DFT results

When amorphous indium gallium zinc oxide (In:Ga:Zn = 1:1:4 in atomic ratio) with interstitial hydrogen (mean over 9 sites with 2 Zn around the site, Fermi level at the conduction band minimum, against ½H2) is calculated with hybrid DFT (HSE06) (remark: a learned potential made the glass; not checked against measurements), the formation energy E_f of the -1 charge state (-1 state restricted to the hydride) is 0.92 eV.